DFT results

r2SCAN-D4//ωB97X-D3(BJ) predicts that the gas-phase dissociative ionization e⁻ + AlMe2Ph → AlMe2 + Ph⁺ + 2 e⁻ (remark: not checked against measurements) has a thermochemical threshold energy at 0 K of 11.95 eV.